formula	symmetry	system	theory	remark	result
La2Fe2Al2C	C2/m, #12	(010)-oriented surface, 8.4 Å thick	BEEF-vdW	-	work function Φ 3.78 eV
Rh5Ge3	Pbam	(100) surface, 8.1 Å film	r2SCAN+D3(BJ)-ATM	doubtful: it includes the strain energy of another functional's geometry	surface energy σ 1.88 J/m²